transition-state theory on r2SCAN+rVV10 (no better than guessing on published processes) gives the initial uptake of tetrakis(dimethylamido)hafnium after the inhibitor pyridine (100 Pa; a full layer wherever it stays) on TiN(100) (bare) versus OH-terminated a-HfO2 at 6.7 per nm² (precursor at 10 Pa) (remark: this method missed its lab check on sticking probabilities; first steps on ideal surfaces, not a film's selectivity; one patch of a glass that a learned potential made; this approach missed its lab check on selectivity; uptake on TiN(100) may be too low) a decades of uptake selectivity, TiN(100) over HfO2, at 150 °C of -70.9, a decades of uptake selectivity, TiN(100) over HfO2, at 250 °C of -59.5 and a decades of uptake selectivity, TiN(100) over HfO2, at 350 °C of -51.8.